According to r²SCAN, a neutral In-on-Y antisite in YCuIn5 (P4/mmm) (28-atom cell, from the pure elements) (remark: doubtful) has a formation enthalpy of 2.65 eV.

At the r²SCAN level, the point defect B_i^0 in TaCuGe2 (P4/nmm) (32-site supercell, all Δμ = 0 relative to the elemental phases) shows a formation enthalpy of 2.32 eV.

At the r²SCAN level, the (010) surface of La3Ru2Cu4 (C2/m) (4.2 Å film) shows a surface energy γ of 1.07 J/m2.

At the HSE level, Pt2PdB (Cmcm) shows a theoretical band-gap energy of 0.00 eV.

According to GGA-PBEsol, BaCaPt2Ga2 (P-3m1) has a C33 of 62.52 GPa, a C44 of 16.88 GPa, a Poisson's ratio (Voigt–Reuss–Hill average) of 0.367, an aggregate compressional wave velocity V_P of 3.340 km s⁻¹, a polycrystalline transverse sound velocity of 1.531 km s⁻¹ and a Debye temperature from elastic wave velocities of 181.6 K.

At the HSE level, orthorhombic calcium metagermanate perovskite (100) (film thickness 8.0 Å) shows an E_vac − E_CBM of 3.72 eV.

At the DD-r2SCANH level, the point defect V_P^0 (next to 1 Al, 2 Ga and 1 In) in InGaAlP3 (P21) (supercell size: 24 atoms) shows a theoretical maximum bandgap in the neighbourhood of the Fermi energy of 0.896 eV and a theoretical E_LUMO − E_HOMO of 0.000 eV.

At the r2SCAN+rVV10 level, the (110) surface of NiSbTe (P213) (8.9 Å film) shows a density of electronic states g(E) within roughly 0.2 eV on either side of the Fermi level of 0.430 states/eV per atom.